DFT results

Task: estimate the r2SCAN result for the 119Sn Mössbauer spectrum of SrMgPdSn2 (space group I-4m2).
Answer: Sn IS vs. CaSnO3 or SnO2 1.87 mm/s, Sn quadrupole splitting 0.94 mm/s, electric field gradient (EFG) V_zz at tin nuclei -10.9 ×10²¹ V/m² and η_Q(Sn) 0.49

Q: What does r²SCAN+rVV10 give for Rb2HgNbBr6 (rubidium mercury niobium bromide) (space group R-3m, no. 166)?
A: The average net Bader charge per Rb atom is 0.88 e, the average net Bader charge per Hg atom is 0.01 e, the average net Bader charge per Nb atom is 1.96 e and the average net Bader charge per Br atom is -0.62 e.

Q: What does r2SCAN give for the Gd-Pt compound Gd3Pt4 (space group R-3, no. 148)?
A: The E_form is -1.23 eV per atom.

Task: estimate the r²SCAN+rVV10 result for AgGaTe2 (space group P21/c).
Answer: C44 16.5 GPa, C55 15.9 GPa, C66 12.6 GPa, C15 1.1 GPa, C25 0.2 GPa and C35 -5.9 GPa

Q: What does r²SCAN+rVV10 give for Au2P2S6 (space group C2/m, no. 12)?
A: The interband contribution to ε_2 at 3 eV is 3.3 and the interband contribution to ε_2 at 5 eV is 7.6.

Task: estimate the r²SCAN+rVV10 result for C3S8 (space group P-1, no. 2).
Answer: calculated direct gap E_g^dir 1.74 eV

Task: estimate the r2SCAN result for Na2GaAlO4 (sodium gallium aluminum oxide) (space group I-4, no. 82).
Answer: E_form -2.42 eV per atom

Task: estimate the r2SCAN result for the Zr-Rh-Cu compound ZrRhCu4 (space group F-43m, no. 216).
Answer: electric field gradient (EFG) V_zz at zirconium nuclei 0.00 ×10²¹ V/m², electric field gradient (EFG) V_zz at rhodium nuclei 0.00 ×10²¹ V/m², electric field gradient (EFG) V_zz at copper nuclei -0.80 ×10²¹ V/m², η_Q(Cu) 0.00, absolute value of eQV_zz/h at the copper nucleus 4.24 MHz and highest nuclear quadrupole resonance frequency of copper 2.12 MHz

Task: estimate the r²SCAN+rVV10 shifted to the HSE06 gap result for Cs2LiYAt6 (space group Fm-3m, no. 225).
Answer: direct absorption edge (α = 10 μm⁻¹) 3.89 eV, linear absorption coefficient (direct transitions, 589 nm) 0.00 per μm and ideal PCE at 0.5 μm absorber thickness (direct transitions only) 0.8 %

Task: estimate the r2SCAN result for the Mössbauer hyperfine parameters of 151Eu in Eu-Y-Pd compound EuYPd2 (space group Amm2, no. 38).
Answer: δ(Eu) relative to EuF3 -4.1 mm/s, electric quadrupole interaction parameter eQV_zz for europium 2.65 mm/s, electric field gradient (EFG) V_zz at europium nuclei 2.11 ×10²¹ V/m² and η_Q(Eu) 0.06

Task: estimate the r²SCAN+rVV10 result for Cs2SbI5 (space group I4mm, no. 107).
Answer: volume per atom 48.7 Å3/atom

Q: What does r2SCAN give for KNaPdF6 (potassium sodium palladium fluoride) (space group P312, no. 149)?
A: The Pd–F nearest-neighbor distance is 1.92 angstrom, the Na–F nearest-neighbor distance is 2.29 angstrom and the K–F nearest-neighbor distance is 2.65 angstrom.

Q: What does HSE06 give for PmAsO4 (space group I4_1/amd, no. 141) (remark: 4f levels left out)?
A: The calculated direct gap E_g^dir is 6.08 eV.

Q: What does HSE06 give for CoAsTe (space group Pbca, no. 61)?
A: The calculated direct gap E_g^dir is 0.67 eV, the calculated band gap with SOC is 0.62 eV and the calculated minimum direct band gap with spin-orbit coupling is 0.70 eV.

Q: What does r2SCAN give for Mg2PdO4 (magnesium palladium oxide) (space group Cmmm, no. 65)?
A: The C44 is 75.7 GPa, the C55 is 64.6 GPa and the C66 is 65.6 GPa.

Q: What does r2SCAN give for orthorhombic GdAlO3?
A: The VB1–VB2 splitting in the spin channel of the VBM is 0.00 eV.